Within HSE, an In-on-Al substitution in ordered Ga₀.₂₅Al₀.₇₅P in P4̄3m (chemically ordered alloy, elemental reservoirs (Δμ_i = 0 for all species)) (remark: not checked against measurements) is found to have a defect formation energy E^f for a mid-gap Fermi level of 0.94 eV, an energetically most favorable charge state, Fermi level halfway between VBM and CBM of 0.00 e and a formation energy in the 0 charge state with the Fermi level at the valence band maximum of 0.94 eV.

A Re-on-As substitution in As₂Se₃ in C2/m (at the 4i position with 6 Se nearest neighbours, average bond length 2.68 Å, with elemental reservoirs) was studied in rev-vdW-DF2 with HSE06 band edges (remark: not checked against measurements), where its defect formation energy E^f for a mid-gap Fermi level equals 0.84 eV and its energetically most favorable charge state, Fermi level halfway between VBM and CBM equals 1 e.

Within rev-vdW-DF2 with HSE06 band edges, a Mo-on-Zn substitution in sphalerite (ZnS) (each chemical potential set to the energy per atom of the pure element) (remark: not checked against measurements) is found to have a defect formation energy E^f for a mid-gap Fermi level of 3.45 eV and an energetically most favorable charge state, Fermi level halfway between VBM and CBM of 1 e.

A Bi-on-P substitution in ordered InAs₀.₂₅P₀.₇₅ in P4̄3m (chemically ordered alloy, elemental reservoirs (Δμ_i = 0 for all species)) was studied in HSE (remark: not checked against measurements), where its defect formation energy E^f for a mid-gap Fermi level equals 1.12 eV, its energetically most favorable charge state, Fermi level halfway between VBM and CBM equals 0.00 e and its formation energy in the 0 charge state with the Fermi level at the valence band maximum equals 1.12 eV.

A Li interstitial in ordered Sc₀.₁₂₅Al₀.₈₇₅N in Cm (chemically ordered alloy, elemental reservoirs (Δμ_i = 0 for all species)) was studied in r²SCAN with HSE06 band edges (remark: a lower state may be missing; not checked against measurements), where its defect formation energy E^f for a mid-gap Fermi level equals 0.59 eV and its energetically most favorable charge state, Fermi level halfway between VBM and CBM equals 1 e.

Nb on Y's site in YAG (Y3Al5O12) in Ia-3d (with the pure elements as reservoirs) was studied in rev-vdW-DF2 with HSE06 band edges (remark: not checked against measurements), where its defect formation energy E^f for a mid-gap Fermi level equals 3.70 eV and its energetically most favorable charge state, Fermi level halfway between VBM and CBM equals 1 e.

Within r²SCAN with HSE06 band edges, a Pt-on-Hf substitution in HfSiO₄ in I4₁/amd (each chemical potential set to the energy per atom of the pure element) (remark: not checked against measurements) is found to have a defect formation energy E^f for a mid-gap Fermi level of 12.44 eV and an energetically most favorable charge state, Fermi level halfway between VBM and CBM of -1 e.

Within r²SCAN+rVV10 with HSE06 band edges, a Rh-on-Al substitution in ordered In₀.₇₅Al₀.₂₅As in P4̄3m (chemically ordered alloy, elemental reservoirs (Δμ_i = 0 for all species)) (remark: not checked against measurements) is found to have a defect formation energy E^f for a mid-gap Fermi level of 2.40 eV and an energetically most favorable charge state, Fermi level halfway between VBM and CBM of 1 e.

A vanadium-on-Al substitution in ordered AlSb₀.₇₅As₀.₂₅ in P4̄3m (chemically ordered alloy, elemental reservoirs (Δμ_i = 0 for all species)) was studied in r²SCAN+rVV10 with HSE06 band edges (remark: not checked against measurements), where its defect formation energy E^f for a mid-gap Fermi level equals 1.20 eV and its energetically most favorable charge state, Fermi level halfway between VBM and CBM equals 0.00 e.

Within HSE, a Mg-on-Sb substitution in BiSbTe₃ in P2/m (chemically ordered alloy, elemental reservoirs (Δμ_i = 0 for all species)) (remark: an unsure finite-size correction; not checked against measurements) is found to have a defect formation energy E^f for a mid-gap Fermi level of -1.70 eV, an energetically most favorable charge state, Fermi level halfway between VBM and CBM of -1 e and a formation energy in the -1 charge state with the Fermi level at the valence band maximum of -1.38 eV.

A Ta-on-Si substitution in zircon-type ZrSiO₄ (each chemical potential set to the energy per atom of the pure element) was studied in rev-vdW-DF2 with HSE06 band edges (remark: not converged with the cell's size; not checked against measurements), where its defect formation energy E^f for a mid-gap Fermi level equals 1.73 eV and its energetically most favorable charge state, Fermi level halfway between VBM and CBM equals 1 e.

A Hf-on-Al substitution in ordered Ga₀.₅Al₀.₅Sb in P4̄m2 (chemically ordered alloy, elemental reservoirs (Δμ_i = 0 for all species)) was studied in HSE (remark: a hybrid suits this metal reservoir poorly; not checked against measurements), where its defect formation energy E^f for a mid-gap Fermi level equals 1.52 eV, its energetically most favorable charge state, Fermi level halfway between VBM and CBM equals 1 e, its formation energy in the +1 charge state with the Fermi level at the valence band maximum equals 0.97 eV and its formation energy in the 0 charge state with the Fermi level at the valence band maximum equals 1.76 eV.